Computed values

## (100) face of bare copper, ordered monolayer of the sulfonic acid C10H5F17O3S (R-SO3H → RSO3* + ½ H2, R = 1H,1H,2H,2H-perfluorodecyl)
BEEF-vdW on rev-vdW-DF2 geometries results
remark: this kind of calculation missed its lab check
SAM packing density with the lowest energy per adsorbate (2.25 vs 2.63 vs 3.16): 2.63 molecules/nm²

## Ti2N (P42/mnm), anti-rutile-type structure, in shear on (010) along [001], other stresses relaxed
r2SCAN results
change in volume when sheared to 18.4% strain: 0.7 %
change in volume when sheared to 19.2% strain: 0.5 %
change in volume when sheared to 21% strain: 0.2 %

## 4H-SiC (P63mc), F on C's site next to Ge on Si's site, 4H polytype, charge +3, on the C site with 4 Si at 1.88 to 1.90 Å and the Si site with 4 C at 1.89 to 1.90 Å, atom: C with 3 Si at 1.88 to 1.93 Å and 1 Ge at 1.89 Å, 1.9 Å from the defect
PBEsol ΔSCF on r²SCAN geometries results
remark: such values missed their lab check
C 1s XPS chemical shift vs. the equivalent site in the defect-free crystal: 1.48 eV
C 1s core-level binding energy shift relative to the average over C sites in the perfect crystal: 1.51 eV

## Mo (No. 229), freestanding 1.18 nm (111) film, thickness: 13 atomic layers, top-side adsorbate: ordered H at 5.8 atoms/nm², temperature: 300 K, transport direction: [12̄1]
PBEsol on rescaled r²SCAN geometries results
remark: not checked against measurements
Sharvin conductance per width GSh/W at a Fermi-level offset of -0.2 eV: 7.24 G₀/nm
Sharvin conductance per width GSh/W at a Fermi-level offset of -0.1 eV: 7.05 G₀/nm
Sharvin conductance per width GSh/W at a Fermi-level offset of +0.1 eV: 8.35 G₀/nm
Sharvin conductance per width GSh/W at a Fermi-level offset of +0.2 eV: 6.85 G₀/nm

## Mg/Hf co-doped zinc-blende Al₀.₇₅Sc₀.₂₅N (8.33% Mg and 8.33% Hf, as fractions of cation sites), zero external stress, random alloy modelled by one Al₂₈Sc₁₂Hf₄Mg₄N₄₈ SQS
HSE06 on r²SCAN+rVV10 geometries results
remark: not checked against measurements
E_VBM − E_VBM(wurtzite), aligned at the anions: -0.03 eV
ΔCBM vs. wurtzite, anion alignment: -0.34 eV

## orthorhombic Pca2_1 Hf₀.₅Zr₀.₅O₂:Sr (3.12% of cation sites) with compensating vacancies on 1.56% and additional uncompensated vacancies on 1.56% of the O sites, mechanically free, single SQS configuration Zr₁₆Hf₁₅SrO₆₂, uniform polarization flip, spacer layers turn polar and polar layers turn into spacers
HSE06 on r²SCAN+rVV10 geometries results
calculated energy band gap (at the transition state): 2.08 eV

## reactant complex of the gas-phase ligand exchange Ti(N(CH3)2)2Cl2 + Al(CH3)3 → Ti(N(CH3)2)(CH3)Cl2 + Al(N(CH3)2)(CH3)2, multiplicity = 1
ωB97X-D3(BJ) results
entropy relative to the separated reactants at 298 K and 1 bar: -222.3 J/(mol K)
length of the extra titanium-aluminum bond connecting the two reaction partners: 2.86 Å
Mayer bond order for the additional inter-reactant Ti-Al bond: 0.14
overall charge on the first reactant's atoms by Hirshfeld (stockholder) partitioning: 0.11 e

## SiO₂(101) (α-cristobalite, 4.9 single silanols/nm²), band of the Si-O stretch of OH bonded to Si (mixed with the bend of OH bonded to Si; motion of the slab's own bonds; 5 modes per cell) at the reacting site before the step O-H* + Hf(NEtMe)4 → O-Hf(NEtMe)3* + HNEtMe, 1.6 nm² supercell
r²SCAN+rVV10 results
remark: such values missed their lab check in r2SCAN+rVV10
ν̃_harm of the band's lowest-wavenumber component: 891 cm-1
upper end of the band's harmonic frequency range: 957 cm-1

## α-Al2O3 (R-3c), Ga on Al's site next to N on O's site, charge +2, spin 1/2, about C1 symmetry, nucleus: Al with 5 O at 1.84 to 1.98 Å and 1 N at 1.96 Å, 1.96 Å from the atom with the most spin
HSE06 results
remark: the isotropic part lacks core polarization
isotropic component of the aluminum-27 hyperfine interaction: -19.8 MHz
²⁷Al anisotropic hyperfine constant b (A∥ = a + 2b): 0.53 MHz

## baddeleyite (ZrO₂), selenium substitutional on oxygen (Se_O), charge +3, spin 1/2, on the O site with 3 Zr at a mean 2.09 Å, about C1 symmetry, nucleus: Zr with 6 O at 2.03 to 2.33 Å and 1 Se at 2.98 Å, 2.98 Å from the atom with the most spin
DD-PBE0 on HSE06 geometries results
remark: this charge is never the stable one; the isotropic part is numerically unsure by about 3 MHz; the isotropic part lacks core polarization
isotropic hyperfine parameter a for zirconium-91: -7.26 MHz

## Pbcn-phase HfO₂ with Al and Ta substituting 6.25% and 6.25% of the cations, respectively, polar-phase (001) in-plane lattice, ε∥ = -2%, this phase in its lowest-energy epitaxial orientation, single quasirandom Hf₂₈Al₂Ta₂O₆₄ supercell
r2SCAN results
remark: not checked against measurements
total energy difference with respect to the Pca2_1 ferroelectric film: -48.2 meV per formula unit

## α-GaN, iridium at an interstitial site (Irᵢ), 0 charge state, S = 1/2, symmetry close to Cs
r²SCAN on HSE06 geometries results
spin population summed over all Ga atoms: 0.03 electrons
spin population summed over all Ir atoms: 0.47 electrons
spin population summed over all N atoms: 0.50 electrons

## amorphous InGaZnO4 (cooled at 270 K/ps), O atom (bonded to 2 Ga and 1 Zn; 2.99 Å from the defect) at an O vacancy with one H 3.5 Å away (charge -1; as H on metal; the missing O was bonded to 1 In and 3 Zn; the metals nearest to the vacant site are In at 1.6 Å, In at 1.8 Å, Zn at 2.0 Å, Zn at 3.6 Å and In at 3.9 Å)
HSE06 on r²SCAN geometries results
remark: such values missed their lab check; a learned potential made the glass; metals trap two of the electrons, and in HSE06 such forms are almost never as stable as charge +1; includes a lasting rearrangement of the glass
¹⁷O quadrupolar coupling constant C_Q: -3.21 MHz

## wurtzite AlN, zinc–zinc complex (Zn_Al–Zn_Al), charge +1, spin 3/2, about Cs symmetry, nucleus: Al with 4 N at 1.86 to 1.89 Å, 1.89 Å from the atom with the most spin
r²SCAN on HSE06 geometries results
remark: the isotropic part lacks core polarization
isotropic component of the aluminum-27 hyperfine interaction: -13.9 MHz
²⁷Al anisotropic hyperfine constant b (A∥ = a + 2b): 0.39 MHz

## amorphous InGaZnO_x (In/Ga/Zn molar ratio 1/1/2), O atom (bonded to 2 In, 1 Ga and 1 Zn at 1.96 to 2.18 Å), non-defective cell, melt-quench realization 7
r2SCAN results
remark: such values missed their lab check; a learned potential made the glass
¹⁷O quadrupolar coupling constant C_Q: 3.22 MHz
asymmetry parameter η of the electric field gradient tensor: 0.12

## CH3OH adsorbed on Ru(0001) precovered with 1.3 dmpd per nm², 1.59 nm² cell, dmpd: 2,4-dimethylpentadienyl
RPBE//rev-vdW-DF2 results
remark: the same calculation in rev-vdW-DF2 missed its lab check on clean surfaces; the clean surface's cell may differ in width
ΔΔE_ads vs. clean surface (positive = weaker binding): 0.18 eV

## thermal ALD of PtSi on Si-terminated PtSi(011) (axes b < a < c) from Pt(CH2CHCH2)2, then Si3H8, doses: 10 Pa for 2 s then 100 Pa for 10 s, with 5 s purges
a mean-field microkinetic model on r²SCAN+rVV10//rev-vdW-DF2 (worse than guessing on published processes) results
remark: this model missed its lab check; growth from the precursor alone may be false; the model has no sink for the precursor's carbon, so any that stays limits growth; saturation is unsure, as dense layers rebuild the surface; no growth of PtSi; that may be false, as this functional puts deposition too far uphill
net Pt deposition per ALD cycle at 200 °C: 0.00 atoms/nm²
net Si deposition per ALD cycle at 200 °C: 0.00 atoms/nm²

## gaseous TeH(SiMe3), name: hydrido(trimethylsilyl)tellurium
G0W0@ωB97X-D3(BJ)//ωB97X-D3(BJ) results
IE of occupied level 1, numbered from the top with degenerate levels merged: 8.1 eV

## pristine GaP(110), etch step *GaF2 + F2(g) → *GaF2-F + F (on 1 P), where F is shared with Ga (F2 splitting its F-F bond; once the site has reacted with 2 F2), 1.25 nm² supercell
r²SCAN+rVV10 results
remark: the molecule first splits at other atoms; the saddle covers only a later part of the step
change in outward dipole moment per cell from the initial surface to the transition state: -0.08 e Å

## polar orthorhombic (Pca21) HfO2 with La on 6.25% of the cation sites and Ta on 6.25% of the cation sites, (001) film at 0% biaxial strain, one quasi-random Hf28La2Ta2O64 cell, uniform polarization reversal with oxygen crossing the cation planes, through Pbcm
PBEsol results
remark: the same calculation in r2SCAN+rVV10 missed its lab check; real films switch at far lower fields
theoretical intrinsic coercivity from the steepest slope of the polarization-reversal path, forward: 17.9 MV/cm
intrinsic Ec from the steepest slope of the path (backward): 17.4 MV/cm

## W₂C (No. 162), diffusion of interstitial gold
r2SCAN results
QTAIM charge of Au in the ground-state configuration: -0.47 e
magnetic moment of Au in the lowest-energy state: 0 Bohr magnetons
relaxation volume in the lowest-energy state: 17.1 Å3
shortest Au–C interatomic distance in the most stable configuration: 2.29 Å
shortest Au–W interatomic distance in the most stable configuration: 2.55 Å

## TS geometry for migration of atomic phosphorus into W(110), 1.8 P atoms/nm², between the most stable surface site and the most stable site 2.15–4.3 Å below the surface
rev-vdW-DF2 results
remark: the saddle leads to a state with a displaced host atom
largest shift in a host atom's position: 0.50 Å
energy cost of distorting the host lattice: 4.93 eV

## monoclinic HfO₂ (No. 14), vacancy–sulfur complex (V_O–S_O), at O sites with 3 Hf neighbors (average 2.08 Å) and 3 Hf neighbors (average 2.08 Å), spin moment 1 μB in the -1 charge state and 0 μB in the -2 charge state
DD-r²SCAN results
remark: it has rearranged away from the named sites; one charge is never the lowest (negative U); such values missed their lab check
vertical photoionization energy for electron emission from charge state -2: 1.45 eV

## elementary step *SiCl₂CH₃ → *SiClCH₃ + *Cl on the Si/Ti-terminated (131) facet of TiSi₂ (C54 structure, a < b < c)
harmonic transition-state theory on r²SCAN+rVV10//rev-vdW-DF2 results
remark: the same calculation in rev-vdW-DF2 missed its lab check on barriers
log10(k1/s⁻¹), forward step, T = 200 °C: 12.0
log10(k1/s⁻¹), forward step, T = 300 °C: 12.2
log10(k1/s⁻¹), forward step, T = 400 °C: 12.3
log10 of the backward rate constant in site⁻¹ s⁻¹ at 300 °C and unit coverages: 7.6

## the aqueous cleavage of the Sn-O bond of Sn(CH3)2(OH)-OSn(OH)2CH3 (a cluster model of a tin-oxo resist) by OH⁻, 3 further explicit waters, etchant at 1 mol/L, hydrolysis
PBE0-D3(BJ)/SMD//B3LYP-D4 results
remark: this method missed its lab check; the change with temperature is unreliable; rough, as its top isn't a saddle; the metal has fewer neighbors than in many solids, so may react far more easily than its film; the metal may hold too few waters; ωB97M-V's barriers on metals are below measured ones; forms with a further bridge, which can be much lower, were left out
per-bond log10 TST rate (rate in s⁻¹) for 1 M etchant at T = 80 °C: 11.3

## slab of Ge(111) whose top-layer atoms are each capped with one H, etch step (*Ge)3GeF + HF(g) + NH3(g) → (*Ge)2GeF2 + *GeH + NH3(g) (HF breaking the Ge-Ge back bond, with NH3 as the proton's relay), 1.25 nm² supercell
r²SCAN+rVV10 results
change in perpendicular dipole moment per cell from the starting surface to the end of the step (positive towards the vacuum, any evolved gas removed): -0.12 e Å

## the reaction Ir(C2H4)2(acac)* → Ir(C2H4)(acac)* + C2H4* on Ir(211) precovered with 5.5 H per nm², 1.82 nm² cell, acac: acetylacetonate
RPBE//rev-vdW-DF2 results
remark: DFT didn't follow the whole path; the clean surface's value is doubtful
ΔETS relative to the clean surface (gas-phase reference for both): 1.31 eV

## H₂O* + O* → 2 OH* on the Hf/N-terminated HfN(100) surface
harmonic transition-state theory on rev-vdW-DF2 results
remark: this method missed its lab check on barriers
log10 of the site-normalized forward rate constant in s⁻¹ at unit coverages, 200 °C: 9.7
log10 of the site-normalized forward rate constant in s⁻¹ at unit coverages, 300 °C: 10.1
log10 of the site-normalized forward rate constant in s⁻¹ at unit coverages, 400 °C: 10.5
log10 of the backward rate constant in site⁻¹ s⁻¹ at 300 °C and unit coverages: -4.3

## WO3 (P21/c), As on O's site, on the 4e site with 2 W neighbours at a mean 1.91 Å, with the pure elements as reservoirs
rev-vdW-DF2 with HSE06 band edges results
remark: a lower state may be missing; an unsure finite-size correction; not checked against measurements
formation energy ΔEf with the Fermi level at the center of the bandgap: -1.31 eV
most stable charge state with the Fermi level at midgap: 7 e

## gas-phase reaction TaF5(PH3) → TaF5 + PH3
a collision-limit estimate on CCSD(T)//PBE0-D3(BJ) results
remark: not checked against measurements
log10 of the upper-bound first-order rate constant (s⁻¹) in the high-pressure limit at 200 °C: 10.6
log10 of the upper-bound first-order rate constant (s⁻¹) in the high-pressure limit at 300 °C: 11.6
log10 of the upper-bound first-order rate constant (s⁻¹) in the high-pressure limit at 400 °C: 12.4

## rock-salt CaO with 8 Be for Ca in 16 formula units, one quasi-random cell, stress-free, space group P1
r²SCAN+rVV10 results
remark: not checked against measurements; the rock-salt cell is probably only metastable; the rock-salt cell is partly reconstructed
average Be–ligand bond length: 1.588 Å
minimum bond length around Be: 1.493 Å
CN_eff(Be): 3.2
largest deviation of Be from its ideal lattice site: 1.49 Å
average Ca–ligand bond length: 2.337 Å
minimum bond length around Ca: 2.147 Å

## scission of surface-bound CH₃C into surface-bound CH₃ and a carbon adatom on the Si/Ti termination of Ti₅Si₃(0001)
rev-vdW-DF2 results
remark: not checked against measurements; the program warned about an electronic state; an adsorbed atom has sunk below the surface
ΔE_rxn (species adsorbed separately): -2.87 eV